First-principles data

r2SCAN+rVV10 run on monoclinic Ba₃Sn₂P₄ in #14, (10-1) face, top layer Sn, then P finished: γ_surf = 0.56 J m-2
r2SCAN run on monoclinic ZnNbO₃F in #12, (20-1) face, top layer F, then Zn and 2 O finished: γ_surf = 0.69 J m-2
r2SCAN run on orthorhombic YPtZn in #62, (001) face, top layer Y, then Pt finished: γ_surf = 1.48 J m-2
r2SCAN+rVV10 run on hexagonal Ba₃N in #193, (11-20) face, top layer Ba, then 2 Ba finished: γ_surf = 0.32 J m-2
r2SCAN run on Sc3RhC4 in C2/m, (110) surface, ending in C over Sc, C and Sc finished: γ_surf = 1.56 J m-2
r2SCAN+U run on laihunite (Fe₃Si₂O₈), (100) face, top layer O, then FeSiO₂ finished: γ_surf = 0.79 J m-2
r2SCAN run on trigonal CaZn₂N₂ in #164, (10-11) face, top layer Zn, then N finished: γ_surf = 0.94 J m-2
r2SCAN run on 4H-SiC, (10-10) face, top layer SiC, then Si₂C₂ finished: γ_surf = 3.19 J m-2; vs experimental value: SiC (phase not stated): mean surface energy = 2.8 J/m² (ceramic)